Calculated properties

| crystal | symmetry | functional | result |
|---|---|---|---|
| Al2Ga2SiO8 | C2/m | SevenNet-0 (machine-learned potential) | heat of formation -2.5 eV atom⁻¹ |
| Ti2WNiSi4 | Pm, No. 6 | PET-OMat-S (machine-learned potential) | lowest zone-centre optic mode frequency (negative when imaginary) 105.5 1/cm |